DFT results

Q: What does RPBE give for the impurity-diffusion jump of one vanadium atom into a neighboring ruthenium vacancy in ruthenium (Ru) (space group P63/mmc) (2.64 Å jump with fractional vector 0.33, 0.67, 0.5) (remark: not checked against measurements)?
A: The energy barrier is 1.08 eV.